Computed values

Formula & Space group & Theory & Result \\
\hline
GdAu$_3$Al$_7$ & R$\bar{3}$c, rhombohedral & r2SCAN & electron occupation of the 5d subshell per gadolinium atom 2.3; gadolinium 5d band centre (filled states only, Fermi level at zero) -2.55 eV; electron occupation of the 4f subshell per gadolinium atom 7.0; gadolinium 4f band centre (filled states only, Fermi level at zero) -5.53 eV; electron occupation of the 5d subshell per gold atom 9.5; gold 5d band centre (filled states only, Fermi level at zero) -6.12 eV \\
GaV$_3$O$_8$ & Cm, monoclinic & r2SCAN+U & incompressibility 149 GPa \\